First-principles data

At the optB88-vdW//r2SCAN+rVV10 level, the reaction Hf(NMe2)4 → C8H23HfN4* + H* (by C-H scission; Hf(NMe2)4 = tetrakis(dimethylamido)hafnium) at a full inhibitor layer of butylamine (bound by BuNH2 → C4H10N* + ½ H2; 6.1 per nm²), less one molecule per cell, on bare Cu(111) surface (1.48 nm² cell) (remark: not checked against measurements) shows a transition-state energy (relative to the separated reactants) of 1.81 eV and an activation barrier (from the adsorbed state) of 2.67 eV.